First-principles data

Within r2SCAN, Pb3SnSe2Te2 (space group R3m) is found to have a lowest optical phonon at the zone centre (negative if imaginary) of 13.54 cm⁻¹.